Computed values

Ir5Mg8Ac12 [F-43m] was studied in PBEsol, where its D_calc equals 8.54 g/cm^3, its energy relative to competing phases equals 109 meV atom⁻¹ and its N(EF) equals 1.02 per eV per atom.
Ni9Sb8 [P-6m2] was studied in r2SCAN, where its D_calc equals 8.82 g/cm^3, its energy relative to competing phases equals 29 meV atom⁻¹, its E_coh per atom equals 3.87 eV per atom and its N(EF) equals 0.43 per eV per atom.
Within r2SCAN+U, manganese antimonate [P321] is found to have a D_calc of 6.13 g/cm^3 and an energy relative to competing phases of -39 meV atom⁻¹.
TaInF6 [Ia-3] was studied in r2SCAN, where its D_calc equals 4.82 g/cm^3, its energy relative to competing phases equals -60 meV atom⁻¹ and its E_coh per atom equals 5.08 eV per atom.